Computed values

We ran PBEsol on the Al_Ge-P_Ge associate in germanium-I (exp. lattice, q = 0, C3v) and found that its P–Ge separation averaged over 3 neighbours of the defect's phosphorus atom (64-site supercell, single-k-point sampling) is 2.406 Å and its defect bond length d_Al-P from a single-k-point calculation in the 64-site supercell is 2.412 Å.